Formula; Symmetry; Method; Result
Li3Ta2S4Cl; R-3m; r2SCAN meta-GGA; "shear modulus μ 54 GPa; modulus of elasticity in tension 132 GPa"
tetragonal GdMnO4; I41/a, #88; DFT (PBE); atomic volume 12.3 Å3/atom
CsCuF4; P4/mmm; r2SCAN meta-GGA; atomic volume 15.8 Å3/atom
orthorhombic cesium peroxide; Immm, #71; r2SCAN+rVV10; "shear modulus μ 6 GPa; modulus of elasticity in tension 18 GPa"
hexagonal rubidium arsenide; P63/m, #176; r2SCAN meta-GGA; atomic volume 50.7 Å3/atom
hexagonal RbCrH3; P63/mmc, #194; r2SCAN meta-GGA; "volumetric mass density 2.81 g/cm3; cohesive energy (E_coh) 2.40 eV/atom; N(E_F) 0.08 per eV per atom"
orthorhombic RbCoO2; Pbca, #61; r2SCAN+U; ΔH_f -1.39 eV/atom
monoclinic yttrium metaborate; P21, #4; HSE06 hybrid DFT; calculated E_g^dir 7.00 eV